| Crystal | Space group | Functional | Remark | Energy of mixing from BaPbO3 and BaSnO3 in the I4/mcm structure [meV/atom] |
|---|---|---|---|---|
| Ba2SnPbO6 | I4/m, No. 87 | SevenNet-l3i5 (machine-learned potential) | doubtful: the cell and its end members may not have kept one structure | 12.99 |